Crystal; System; Method; Remark; Effective formation energy E_f,eff at T = 300 °C, referenced to the stoichiometric bulk [eV]
the Si vacancy on Si-terminated C11b MoSi2(112); top atoms shifted to the lowest form found in the cut's own cell; RPBE; "not checked against measurements; may depend on the cell's size; this form of the face wouldn't be stable in equilibrium; may not be converged with the cell's size"; 0.79